With Hartree-Fock, we obtain for Tl3SbAs2Te6 (space group #12) (remark: doubtful: it includes the strain energy of another functional's geometry) an energy of mixing from TlAsTe2 and TlSbTe2 in the R-3m structure of 4.900 meV/atom.